Compound	Theory	Remark	Result
single Pd_Si defect 3.0 Å beneath the Si-terminated NiSi2(111) surface	RPBE on rescaled rev-vdW-DF2 geometries	the same calculation in rev-vdW-DF2 missed its lab check on pure metals	substitutional energy of Pd at the Si site (μ_Pd and μ_Si from the pure solids) -0.36 eV; segregation energy relative to the equivalent site 4.6 Å below the surface (negative if this site is favored) 0.17 eV
(112) slab of tetragonal WSi2 with one Ir atom substituted at the W site 1.2 Å below its Si-terminated surface	rev-vdW-DF2	this method missed its lab check on pure metals	substitutional energy of Ir at the W site (μ_Ir and μ_W from the pure solids) -0.61 eV; segregation energy relative to the equivalent site 5.1 Å below the surface (negative if this site is favored) -0.70 eV